formula  space group  functional  remark  maximum zone-center phonon frequency (no LO-TO splitting) [cm⁻¹]
ordered Ga0.25In0.75As  P-3m1  r2SCAN  without LO-TO splitting  151